Simulation summary

| Compound | Space group | Functional | Density [g/cm3] | Formation energy with respect to competing phases [meV per atom] | Cohesive energy Ec [eV per atom] |
|---|---|---|---|---|---|
| Rb2KSbF6 | Fm-3m | r2SCAN | 3.60 | 105 | 3.76 |